DFT results

Task: estimate the r2SCAN+rVV10 result for PtPo (P63/mmc, no. 194).
Answer: net magnetic moment μ 0.00 μB/atom

Task: estimate the r2SCAN+rVV10 result for K2S2 (P-62m, no. 189).
Answer: net magnetic moment μ 0.00 μB/atom

Task: estimate the DFT (r2SCAN) result for CaSn4 (I4/m, no. 87).
Answer: net magnetic moment μ 0.00 μB/atom

Task: estimate the DFT (r2SCAN) result for V2N (Pnnm, no. 58).
Answer: net magnetic moment μ 0.00 μB/atom

Q: What does rev-vdW-DF2 give for rutile PtO2?
A: The net magnetic moment μ is 0.00 μB/atom.

Task: estimate the DFT (r2SCAN) result for AgC2O2 (C2/m).
Answer: net magnetic moment μ 0.00 μB/atom

Task: estimate the DFT (r2SCAN) result for Rh4GeP (P4/mmm, no. 123).
Answer: net magnetic moment μ 0.00 μB/atom

Task: estimate the hybrid DFT (HSE06) result for Cs2ZrO3 (Cmcm, no. 63).
Answer: net magnetic moment μ 0.00 μB/atom

Q: What does DFT (r2SCAN) give for Yb2InSn2 (Cmmm, no. 65)?
A: The net magnetic moment μ is 0.00 μB/atom.

Task: estimate the r2SCAN+U result for Li2NiF6 (P312, no. 149).
Answer: net magnetic moment μ 0.00 μB/atom

Q: What does DFT (r2SCAN) give for HfTaN3 (Pmm2, no. 25)?
A: The net magnetic moment μ is 0.00 μB/atom.

Task: estimate the DFT (r2SCAN) result for Al4CrO5(OH)5 (Cm, no. 8).
Answer: net magnetic moment μ 0.00 μB/atom

Task: estimate the DFT (PBEsol) result for NaAcGeS4 (P21).
Answer: net magnetic moment μ 0.00 μB/atom

Task: estimate the DFT (r2SCAN) result for W2MoPt (P21/m, no. 11).
Answer: net magnetic moment μ 0.00 μB/atom

Q: What does r2SCAN+rVV10 give for GaNbF6 (R-3, no. 148)?
A: The net magnetic moment μ is 0.00 μB/atom.

Q: What does DFT (r2SCAN) give for TaCdPbBi (P4/nmm, no. 129)?
A: The net magnetic moment μ is 0.00 μB/atom.

Q: What does DFT (r2SCAN) give for Mn2FeNiCu (Cmmm)?
A: The net magnetic moment μ is 0.00 μB/atom.

Task: estimate the r2SCAN+rVV10 result for KB2PO6 (Cc, no. 9).
Answer: net magnetic moment μ 0.00 μB/atom

Task: estimate the DFT (r2SCAN) result for ScVNi3Pt3 (P63/mmc, no. 194).
Answer: net magnetic moment μ 0.04 μB/atom

Task: estimate the DFT (r2SCAN) result for Sr(SCN)2 (Immm, no. 71).
Answer: net magnetic moment μ 0.00 μB/atom

Task: estimate the optB86b-vdW result for LiOs2O2Br4 (Cm, no. 8).
Answer: net magnetic moment μ 0.00 μB/atom

Task: estimate the DFT (r2SCAN) result for La3Po4 (I-43d, no. 220).
Answer: net magnetic moment μ 0.00 μB/atom

Q: What does DFT (r2SCAN) give for Li2SO4·H2O (P1)?
A: The net magnetic moment μ is 0.00 μB/atom.

Q: What does r2SCAN+rVV10 give for BiO2 (C2/c, no. 15)?
A: The net magnetic moment μ is 0.00 μB/atom.

Task: estimate the r2SCAN+rVV10 result for RbSbO2 (C2/c, no. 15).
Answer: net magnetic moment μ 0.00 μB/atom

Task: estimate the r2SCAN+D4 result for ThTe2Cl2 (P-1, no. 2).
Answer: net magnetic moment μ 0.00 μB/atom

Task: estimate the r2SCAN+rVV10 result for Rb2MgCl4 (I4/mmm, no. 139).
Answer: net magnetic moment μ 0.00 μB/atom

Task: estimate the DFT (r2SCAN) result for Ba2Mn2SbPF2 (P4mm).
Answer: net magnetic moment μ 0.00 μB/atom

Task: estimate the DFT (r2SCAN) result for LuYB2O6 (P-1, no. 2).
Answer: net magnetic moment μ 0.00 μB/atom

Q: What does DFT (r2SCAN) give for MgThN2 (R-3m)?
A: The net magnetic moment μ is 0.00 μB/atom.

Q: What does DFT (r2SCAN) give for NaAgAu2 (P4/mmm, no. 123)?
A: The net magnetic moment μ is 0.00 μB/atom.

Q: What does r2SCAN+rVV10 give for Pt3In5Bi (P3m1, no. 156)?
A: The net magnetic moment μ is 0.00 μB/atom.